Within MACE-MPA-0 (machine-learned potential), orthorhombic MgGeP₂ in Fdd2 is found to have a cell volume per atom of 22.3 Å³/atom.

Within DFT (r2SCAN), ThIrBi in F-43m is found to have a cell volume per atom of 26.5 Å³/atom.

Within DFT-PBEsol, trigonal ZrHfCTe in P-3m1 is found to have a cell volume per atom of 17.3 Å³/atom.

Within DFT-PBEsol, cubic NiHfGe in F-43m is found to have a cell volume per atom of 16.2 Å³/atom.

Within PET-OMAD-S (machine-learned potential), monoclinic GaIn₃Al₂N₂As₄ in Cm is found to have a cell volume per atom of 20.5 Å³/atom.

AuAg4In in Cmmm was studied in PET-OMat-S (machine-learned potential), where its cell volume per atom equals 18.5 Å³/atom.

hexagonal SrTe in P6₃/mmc was studied in hybrid DFT (HSE06), where its cell volume per atom equals 38.0 Å³/atom.

orthorhombic AlIn₂P₃ in Cmc2₁ was studied in MACE-MPA-0 (machine-learned potential), where its cell volume per atom equals 24.5 Å³/atom.

orthorhombic Rh₃V₂ in Immm was studied in r2SCAN+SOC, where its cell volume per atom equals 13.5 Å³/atom.

Within PET-OMAD-S (machine-learned potential), cubic WS₃ in Pm-3m is found to have a cell volume per atom of 25.0 Å³/atom.

tetragonal Sn₂GaCr₁₂ in I4/m was studied in MACE-MPA-0 (machine-learned potential), where its cell volume per atom equals 13.0 Å³/atom.

Within MACE-MPA-0 (machine-learned potential), tetragonal NaBTiO₄ in I-4 is found to have a cell volume per atom of 13.1 Å³/atom.

K4ICl3 in Pm-3m was studied in PET-OMAD-S (machine-learned potential), where its cell volume per atom equals 34.2 Å³/atom.

rhombohedral Bi₃Ga₂AlCs₃H₃ in R3 was studied in HISS+SOC, where its cell volume per atom equals 29.9 Å³/atom.

Within DFT-PBEsol, hexagonal Ir₂Sc₁₂Te₃Se in P-6 is found to have a cell volume per atom of 20.9 Å³/atom.

Within HSE06+D3(BJ), triclinic Sn₂HfS₂Te₃Se in P1 (remark: doubtful: it relaxed to a cell whose proportions differ from the given one's by over 8%) is found to have a cell volume per atom of 26.8 Å³/atom.

Within BEEF-vdW, monoclinic Al₃GaSb₄ in Cm is found to have a cell volume per atom of 30.6 Å³/atom.

cubic ReTl₂Cl₆ in Fm-3m was studied in PET-OMat-S (machine-learned potential) (remark: not the ground state), where its cell volume per atom equals 28.7 Å³/atom.

Within HISS, tetragonal In₂CuMn in P4/mmm (remark: doubtful: it relaxed to a cell whose proportions differ from the given one's by over 8%) is found to have a cell volume per atom of 18.9 Å³/atom.

Within DFT-PBEsol, trigonal InBaTeO₆ in P312 is found to have a cell volume per atom of 16.1 Å³/atom.

orthorhombic SnAl₂Cu₇Pd₂ in Imm2 was studied in PET-OMat-S (machine-learned potential), where its cell volume per atom equals 13.6 Å³/atom.

rhombohedral Ta₄CaNa₃N₈ in R-3m was studied in PET-MAD-S 1.6 (machine-learned potential), where its cell volume per atom equals 11.8 Å³/atom.

orthorhombic RuCo₅Ge₂Si in Amm2 was studied in HISS, where its cell volume per atom equals 12.9 Å³/atom.

orthorhombic Al₂Th₂C₃ in Pnnm was studied in DFT (r2SCAN), where its cell volume per atom equals 15.8 Å³/atom.

Within MACE-MPA-0 (machine-learned potential), orthorhombic Ni₄PdCu₅La₂ in Cmmm is found to have a cell volume per atom of 15.6 Å³/atom.

tetragonal Zn₃AuIr₂ in P4/mmm was studied in DFT (r2SCAN), where its cell volume per atom equals 14.2 Å³/atom.

tetragonal Bi₂Ca₂RbCs in P4mm was studied in PET-OMat-S (machine-learned potential), where its cell volume per atom equals 45.3 Å³/atom.

Within N12, K2MnI2Cl4 in I4/mmm is found to have a cell volume per atom of 30.7 Å³/atom.

Within MACE-MPA-0 (machine-learned potential), orthorhombic Co₃Ca₂O₅ in Cmmm is found to have a cell volume per atom of 12.4 Å³/atom.

tetragonal HgLiFrSe₂ in I-4m2 was studied in DFT (r2SCAN), where its cell volume per atom equals 29.6 Å³/atom.

tetragonal Mg₂Ba₂P₂O in I4/mmm was studied in DFT-PBEsol, where its cell volume per atom equals 21.9 Å³/atom.

Within DFT-PBEsol, PdAgF4 in P21/c is found to have a cell volume per atom of 14.3 Å³/atom.